Computed values

Calculations on [Si(C9H6NO)(OH)3] in water (trigonal bipyramidal, singlet, ligand bound by 1 phenolic O and 1 ring N; ligand, in any protonation state: 8-hydroxyquinolinate) with B3LYP-D4/C-PCM with 12 explicit outer waters yield a mean bond length from Si to the ligand's phenolic O of 1.728 Å, a mean bond length from Si to the ligand's ring N of 2.025 Å, a mean bond length from Si to hydroxide of 1.678 Å, a number of hydrogen bonds donated to the outer waters of 3 and a number of hydrogen bonds accepted from the outer waters of 4.